Calculated properties

Q: What does r²SCAN give for the (011) surface of Zn4Ga5Al3O16 (space group Pmma)?
A: The surface energy is 1.8 J/m2.

Q: What does r2SCAN+rVV10 give for the (110) surface plane of InAs?
A: The surface energy is 0.7 J/m2.
As measured, the (110) surface of InAs (F-43m) has a surface energy of 0.43 J/m² (single crystal, (110) face, indentation).

Q: What does r²SCAN give for the (210) surface plane of Be3ZnTe4 (space group P-43m)?
A: The surface energy is 0.6 J/m2.

Q: What does r²SCAN give for the (111) surface of Ni2Cu3Zn4Ga (space group P4/mmm) (no spin)?
A: The surface energy is 1.5 J/m2.

Q: What does r²SCAN give for the (211) surface of BeAlRhSe4 (space group Imma)?
A: The surface energy is 0.7 J/m2.

Task: estimate the r²SCAN result for the (011) surface plane of Ti2Al2BiY2KO12 (space group P1).
Answer: surface energy 1.1 J/m2

Task: estimate the r²SCAN result for the (211) surface plane of SnRu4Sc3 (space group P4/mmm).
Answer: surface energy 2.0 J/m2

Q: What does r²SCAN give for the (0001) surface plane of Ge3Se2 (space group P-3m1)?
A: The surface energy is 0.1 J/m2.